Q: What does r2SCAN+rVV10 with HSE06 band edges give for H vacancy in C4H4CaO6 [C2/c] (site 8f at 0.23 0.22 0.89, in equilibrium with the phases into which the crystal would decompose)?
A: The E_form at the VBM (q = +1) is -1.33 eV, the E_form at the VBM (q = 0) is 1.11 eV and the E_form at the VBM (q = -1) is 4.81 eV.

Task: estimate the r2SCAN with HSE06 band edges result for Sn_Bi in NdBi2O4I [No. 123] (at the allowed chemical potentials that minimize its formation energy).
Answer: E_form at the VBM (q = +1) 0.79 eV, E_form at the VBM (q = 0) 1.77 eV and E_form at the VBM (q = -1) 3.04 eV

Q: What does r2SCAN with HSE06 band edges give for Si_i in parawollastonite (CaSiO3) (at the allowed chemical potentials that minimize its formation energy)?
A: The E_form at the VBM (q = +4) is -9.22 eV, the E_form at the VBM (q = +3) is -6.29 eV, the E_form at the VBM (q = +2) is -4.14 eV, the E_form at the VBM (q = +1) is 0.87 eV, the E_form at the VBM (q = 0) is 5.13 eV and the E_form at the VBM (q = -1) is 10.03 eV.

Task: estimate the r2SCAN with HSE06 band edges result for B_i in α-LaB3O6 (at the allowed chemical potentials that minimize its formation energy) (remark: further charges may be stable).
Answer: formation energy with the Fermi level at midgap 3.49 eV

Q: What does r2SCAN with HSE06 band edges give for v_O in Lu3AlO6 [No. 36] (8b site (0.16, 0.02, 0.27)) (remark: further charges may be stable)?
A: The spectral width of the emission at T = 300 K (h⁺ capture, initial q = +1) is 0.65 eV.

Task: estimate the r2SCAN with HSE06 band edges result for O on P's site in Ga7AlP8 [F-43m] (site 16e at 0.38 0.38 0.38, in the growth that favours it most).
Answer: formation energy with the Fermi level at midgap 3.42 eV

Q: What does r²SCAN give for a dilute Fe impurity in B20 CoSi [No. 198] (remark: it replaces Co; with a chemical potential of -0.71 eV for the replaced atom)?
A: The ΔH_sol (elemental solute reference) is -0.27 eV.

Task: estimate the r2SCAN with HSE06 band edges result for Ti_i in Ag2Ti4O9 [No. 12] (remark: further charges may be stable).
Answer: unpaired electron count at charge +4 0.00, unpaired electron count at charge +3 1, unpaired electron count at charge +2 0.00 and unpaired electron count at charge +1 1

Task: estimate the r²SCAN result for the (001) facet of HoRuSi [No. 62] (Ho-terminated, with Si beneath).
Answer: WF 2.79 eV

Q: What does r2SCAN+rVV10 with HSE06 band edges give for Si on Ge's site in alpha-GeTe [R3m] (in the growth that favours it most)?
A: The E_form at the VBM (q = 0) is 0.69 eV, the E_form at the VBM (q = -1) is 1.74 eV and the E_form at the VBM (q = -2) is 2.64 eV.

Q: What does r2SCAN+rVV10 give for the (041) facet of TaSe5 [No. 63] (Se-terminated, with Se, Se, Ta, Se, 2 Se, Se and 2 Se beneath)?
A: The WF is 4.44 eV.

Q: What does r²SCAN give for the (211) facet of Cu2ScO4 [No. 88] (O-terminated, with ScO beneath and, on the other side, O-terminated, with Cu beneath)?
A: The average surface energy is 1.35 J/m^2 and the directionally averaged mean tensile surface stress f is 2.7 N/m.